- LiCoSCl [I212121]: r²SCAN maximum magnetic moment on an individual atom 2.32 μ_B, J_s 0.00 T, E(lowest non-FM order) − E(FM) -53.7 meV per magnetic atom
- Ta2NbBr6Cl [I4/mmm]: r2SCAN+rVV10 mean atomic volume 27.7 Å³ per atom